BaAg₂O₄ (P4₂/mmc, #131); r²SCAN+rVV10; enthalpy of formation -0.98 eV per atom